Simulation summary

compound	symmetry	functional	remark	enthalpy of formation [eV atom⁻¹]
SrCrO2	P4/mmm	GGA-PBEsol	not the ground state	-2.14
TaIr3Al2	P63/mmc, No. 194	HSE	-	-0.93